When Cu2CdSnSe2S2 [#5] is calculated with r2SCAN+SOC (remark: The undoped crystal's own electrons and holes change the coefficient by 10 μV/K or more up to 10¹⁹ per cm³ at 300 K, up to 10²⁰ at 600 K and up to 10²⁰ at 900 K, and the second set's often at heavier doping and lower temperature too. Those values, of which some even have their sign reversed, hang on the gap, and on giving electrons and holes the same relaxation time. r2SCAN usually makes a gap too narrow. HSE06 gives these bands a gap of 0.83 eV), the Seebeck coeff. (intrinsic, 3rd most conductive direction, 300 K) is -151 μV/K, the Seebeck coeff. (intrinsic, 3rd most conductive direction, 600 K) is -75 μV/K and the Seebeck coeff. (intrinsic, 3rd most conductive direction, 900 K) is -51 μV/K.